Calculated properties

PBE+D3(BJ) run on MgIn(110) surface in P4/mmm, 14.0 Å thick film finished: E_vac − E_F = 3.91 eV
MACE-MPA-0+D3(BJ) (machine-learned potential) run on W2MoS3Se3 in Cm finished: formation enthalpy = -0.79 eV atom⁻¹
HSE06 run on ZrTiSeS5 in Pm finished: calculated E_g (direct) = 1.534 eV
PBEsol run on wurtzite gallium(III) arsenide(10-10) surface in P63mc, 13.7 Å thick film finished: E_surf = 0.62 J m⁻²; vs observed: GaAs (zinc-blende, F-43m): surface energy 0.86 J/m² ((110) face)